DFT results

[rev-vdW-DF2] sublimation Sn3(Me)6S3(s) → Sn3(Me)6S3(g), molecular crystal, space group P21/c, 8 formula units per primitive cell (remark: this method missed its lab check on differences between like compounds; probably too high, as the crystal has no thermal expansion or disorder): sublimation entropy at 298 K and 1 bar = 232 J/(mol K)
[r2SCAN+rVV10] single Nb atom adsorbed on Pt(100) (remark: the adatom is metastable, as it's lower once it enters or rearranges the surface): distance to the nearest Pt atom (at its lowest site) = 2.45 Å, height above the clean surface's outermost atom (at its lowest site) = 1.51 Å, Bader charge (at its lowest site) = 1.48 e, magnitude of its Hirshfeld spin moment (at its lowest site) = 0.00 μB
[DFT-HSE06] zinc blende cadmium telluride, Cl(i) defect (remark: a lower state may be missing; spin-orbit coupling matters here, and is left out; this method missed its lab check): transition level above valence band (+1/-1) = 0.67 eV, transition level below conduction band (+1/-1) = 0.91 eV
[ωB97M-V//r2SCAN+rVV10] fluorine-terminated m-ZrO2(-111) with a F surface density of 18.0 nm⁻², ligand transfer F* + AlCl(CH3)2 → CH3* + AlFCl(CH3), which hands CH3 to a top Zr atom (originally bonded to 5 F and 3 O; already with 1 CH3 in place of as many F), 1.33 nm² cell (remark: not checked against measurements; the starting surface has a lower form; the surface is metastable, as it has a lower form): adsorption energy before reaction (negative if bound) = -1.54 eV, reaction energy (from the separated reactants to the separated products) = 0.77 eV
[ωB97M-V/SMD//B3LYP-D4 with no outer waters and a literature proton hydration energy] reduction [WO2F4]²⁻ + e⁻ = [WO2F4]³⁻ in aqueous solution (remark: this method missed its lab check; the method's mean absolute error on like measurements is 0.49 V): standard reduction potential vs SHE = -1.89 V
[B2GP-PLYP-D3(BJ)//ωB97X-D3(BJ)] the gas-phase dissociative ionization e⁻ + Pt(CO)2(thf) → Pt(CO)2⁺ + THF + 2 e⁻, thf: tetrahydrofuran (remark: not checked against measurements): thermochemical threshold energy at 0 K = 9.56 eV
[DFT-PBEsol] wurtzite GaN with Be on 16.7% of the cation sites and Ge on 16.7% of the cation sites, stress-free, one quasi-random Ga32Be8Ge8N48 cell, single domain (remark: not checked against measurements): elastic constant C11 = 347 GPa, elastic constant C12 = 119 GPa, elastic constant C13 = 88 GPa, elastic constant C33 = 383 GPa, elastic constant C44 = 96 GPa
[DD-PBE0 on HSE06 geometries] alpha-quartz SiO2 [P3221], S on O's site next to interstitial O, charge +1, spin 1/2, about C1 symmetry, nucleus: S with 1 O at 1.57 Å and 1 Si at 2.17 Å, part of the defect and with the most spin (remark: the sign means little, as η is near 1): quadrupole coupling eQVzz/h of ³³S = 40.1 MHz
[PBEsol + non-self-consistent spin-orbit coupling on rescaled r2SCAN geometries] Os2Al3 [I4/mmm], free-standing (101) slab, 0.67 nm thick,, 11 atomic layers, both faces Al-terminated and cut 0.59 Å above the next Al layer: density of states at the Fermi level = 0.617 states/(eV atom)
[rev-vdW-DF2//r2SCAN+rVV10] ClF3 on CH3-terminated Si(111), all top-layer Si dangling bonds capped by CH3, coverage 0.87 per nm², reacted: split into FCl (unbound), CH3F (with CH3 from the surface, unbound) and F (on Si), 2 Cl-F bonds opened (remark: not checked against measurements): reactive adsorption energy from the gas (negative if exothermic) = -4.34 eV
[DFT-r2SCAN] IrAl [Pm-3m], He trapped at a vacancy of Ir, He next to 8 Al and 6 Ir (remark: the real crystal is probably full of vacancies, unlike this ideal one): vibrational energy ħω of He in the fixed host (lowest of three modes) = 67 meV, vibrational energy ħω of He in the fixed host (middle of three modes) = 67 meV, vibrational energy ħω of He in the fixed host (highest of three modes) = 67 meV
[DD-PBE0 on HSE06 geometries] ordered Hf0.5Zr0.5O2 [Pc], Sc(Hf)-Al(Hf) complex, polar orthorhombic phase, Hf and Zr in alternate (001) planes, charge -1, spin 1/2, about C1 symmetry, nucleus: Hf with 7 O at 2.03 to 2.31 Å, 4.81 Å from the atom with the most spin (remark: this charge is never the stable one; the isotropic part lacks core polarization): isotropic ¹⁷⁷Hf hyperfine coupling a = 2.76 MHz, axial ¹⁷⁷Hf hyperfine coupling b (A∥ = a + 2b) = 0.50 MHz
[ωB97M-V//ωB97X-D3(BJ)] gas-phase dissociation Pt(C2Me2)(CO)2⁺ → Pt(CO)2⁺ + MeC≡CMe, C2Me2: 2-butyne (remark: not checked against measurements; far from the other functionals): dissociation energy at 0 K = 1.96 eV
[PBEsol on HSE06 geometries] wurtzite gallium nitride [P6_3mc], Si(Ga)-Fe(Ga) complex, charge +1, spin 5/2, about C1 symmetry, nucleus: Ga with 4 N at 1.94 to 1.96 Å, 3.2 Å from the atom with the most spin (remark: the isotropic part lacks core polarization): isotropic ⁶⁹Ga hyperfine coupling a = 9.51 MHz, axial ⁶⁹Ga hyperfine coupling b (A∥ = a + 2b) = 1.31 MHz
[PBE0-D3(BJ)//ωB97X-D3(BJ)] reactant complex (RC) of the protolysis Ta(CH3)3(OH)Cl(g) + H2O(g) → Ta(CH3)3(OH)2(g) + HCl(g), singlet (remark: not checked against measurements): enthalpy at 298 K relative to the separated reactants = -18.2 kJ/mol
[LAK on r2SCAN geometries] a-InGaO (In:Ga = 1:5), Ga atom (with a share of the trapped electrons; neighbours O at 1.84, 1.88 and 1.91 Å; nearest metal In at 2.62 Å; 2.62 Å from the defect) at an O vacancy holding one H (charge -1; as H on metal; the missing O was bonded to 3 Ga; nearest metals Ga at 1.8 Å, Ga at 1.8 Å, Ga at 2.6 Å, Ga at 3.4 Å and Ga at 3.5 Å) (remark: such values missed their lab check; a learned potential made the glass; metals trap two of the electrons, and in HSE06 such forms are almost never as stable as charge +1; includes a lasting rearrangement of the glass; the sign means little, as η is near 1): quadrupole coupling C_Q of ⁷¹Ga = -16.3 MHz, field-gradient asymmetry η = 0.95